Task: estimate the PBEsol result for K$_{2}$CdPbO$_{4}$ (I$\bar{4}$2m, no. 121).
Answer: lowest zone-centre optic mode frequency (negative when imaginary) 73.13 1/cm